Task: estimate the vdW-DF3-opt2 result for V2AlC MAX phase (space group P6_3/mmc, no. 194).
Answer: elastic constant C33 330 GPa, elastic constant C44 153 GPa and elastic constant C66 135 GPa